{"compound": "PdPt3Zn7", "space_group": "Cmcm", "method": "DFT-r2SCAN", "volume [Å³/atom]": 15}